Calculations on the As_{i} defect in rhombohedral GeTe with DD-RSH-CAM yield a d_min(As–Te), q = 0 of 2.50 Å and a d_min(As–Te), q = -1 of 2.50 Å.